Formula & Method & Shortest bond from adsorbate C to surface Rh [Å] & Longest C-C bond length within the adsorbate [Å] & C-H bond length within the adsorbate [Å] \\
\hline
CH$_2$CHC on Rh(111) & rev-vdW-DF2 & 1.97 & 1.48 & 1.10 \\